First-principles data

Task: estimate the r2SCAN, with a core hole result for Tl4Nb4O13 (space group Pmma) (element: Tl).
Answer: average Tl 4f7/2 core-electron binding energy (CEBE) in the core-hole approach 116.89 eV and span of 4f7/2 XPS binding energies over all thallium sites 0.81 eV